formula  symmetry  case  functional  result
ScAl7N8  Cm  interstitial Ru, an ordered alloy  DD-RSH-CAM  nearest-neighbor Ru-N distance (charge state -2) 2.06 angstrom
YAl3N4  Cm  substitutional ruthenium impurity at the yttrium site (Ru_{Y}), ordered alloy  DD-RSH-CAM  nearest-neighbor Ru-N distance (charge state 0) 2.00 angstrom; displacement of Ru from the lattice site in charge state 0 0.08 angstrom; nearest-neighbor Ru-N distance (charge state -1) 2.08 angstrom; displacement of Ru from the lattice site in charge state -1 0.13 angstrom; nearest-neighbor Ru-N distance (charge state -2) 2.10 angstrom; displacement of Ru from the lattice site in charge state -2 0.30 angstrom
GaAl7N8  Cm  substitutional ruthenium impurity at the aluminum site (Ru_{Al}), ordered alloy, Wyckoff position 4b, coordinated by 4 N at an average distance of 1.89 Å  DFT-HSE06  nearest-neighbor Ru-N distance (charge state +2) 1.85 angstrom; displacement of Ru from the lattice site in charge state +2 0.11 angstrom; nearest-neighbor Ru-N distance (charge state +1) 1.93 angstrom; displacement of Ru from the lattice site in charge state +1 0.14 angstrom; nearest-neighbor Ru-N distance (charge state 0) 2.01 angstrom; displacement of Ru from the lattice site in charge state 0 0.20 angstrom
Ta3N5  Cmcm  substitutional ruthenium impurity at the tantalum site (Ru_{Ta}), 8f site, 6-fold N coordination, ⟨d⟩ = 2.09 Å  DFT-r2SCAN  nearest-neighbor Ru-N distance (charge state +3) 1.94 angstrom; displacement of Ru from the lattice site in charge state +3 0.13 angstrom; nearest-neighbor Ru-N distance (charge state -1) 2.00 angstrom; displacement of Ru from the lattice site in charge state -1 0.07 angstrom; nearest-neighbor Ru-N distance (charge state -2) 2.02 angstrom; displacement of Ru from the lattice site in charge state -2 0.13 angstrom
h-BN  P63/mmc  ruthenium in an interstitial position (Ru_{i})  r2SCAN+rVV10  nearest-neighbor Ru-N distance (charge state +2) 2.22 angstrom; nearest-neighbor Ru-N distance (charge state +1) 2.25 angstrom; nearest-neighbor Ru-B distance (charge state 0) 2.36 angstrom; nearest-neighbor Ru-B distance (charge state -1) 2.14 angstrom; nearest-neighbor Ru-B distance (charge state -2) 2.05 angstrom
InAl7N8  Cm  substitutional ruthenium impurity at the aluminum site (Ru_{Al}), ordered alloy, Wyckoff position 4b, coordinated by 4 N at an average distance of 1.90 Å  DFT-r2SCAN  nearest-neighbor Ru-N distance (charge state +3) 1.88 angstrom; displacement of Ru from the lattice site in charge state +3 0.08 angstrom; nearest-neighbor Ru-N distance (charge state +2) 1.90 angstrom; displacement of Ru from the lattice site in charge state +2 0.11 angstrom; nearest-neighbor Ru-N distance (charge state +1) 1.97 angstrom; displacement of Ru from the lattice site in charge state +1 0.14 angstrom